DFT results

crystal; space group; theory; remark; electron effective mass m* [mₑ]
MgCd2HgSe4; #25; GLLB-SC; -; 0.11
LiCd2GaS4; #121; PBEsol+D3; -; 0.20
HfTeH2; #107; LDA+SOC; doubtful: the gap is so narrow that the bands may be inverted; 0.39
HgIn2SeTe3; P1; PBEsol; -; 0.06
LiInSnTe3Se; #1; rMS-RPBEl; doubtful; 0.23
In2Al2GaP4As; #44; r2SCAN+D3(BJ); doubtful; 0.38
Mg2Si2P3Bi; C2; HSE06; -; 0.29
NaKPdC2; #156; LDA; -; 0.29
LiLa2C3O9F; #187; EV93; -; 4.10
Sc3InO4Cl2Br2; Fmm2; HSE06+D3(BJ); -; 0.67
GaBAsSb; I212121; r2SCAN; doubtful; 0.29
Hg4Zn4Se3S5; #1; HSE06; -; 0.12